Computed values

1. Ir₂NbO₈V (space group No. 35): PET-OMat-S (machine-learned potential) (remark: without LO-TO splitting) highest-frequency Γ mode without LO–TO splitting 771 cm-1
2. Fe5Co2Ni (space group R3m): MEAM (force field) (remark: without LO-TO splitting) highest-frequency Γ mode without LO–TO splitting 296 cm-1